Simulation summary

monoclinic Ga2In6Ca (No. 12) by r2SCAN => Ca 3d contribution to N(EF) in states per eV per Ca atom 0.29, In 5s contribution to N(EF) in states per eV per In atom 0.099, In 5p contribution to N(EF) in states per eV per In atom 0.26, Ga 4s contribution to N(EF) in states per eV per Ga atom 0.070, Ga 4p contribution to N(EF) in states per eV per Ga atom 0.30
orthorhombic Tc4LaGe2 (No. 65) by r2SCAN => La 5d contribution to N(EF) in states per eV per La atom 0.27, La 4f contribution to N(EF) in states per eV per La atom 0.070, Tc 4d contribution to N(EF) in states per eV per Tc atom 0.64, Ge 4s contribution to N(EF) in states per eV per Ge atom 0.019, Ge 4p contribution to N(EF) in states per eV per Ge atom 0.21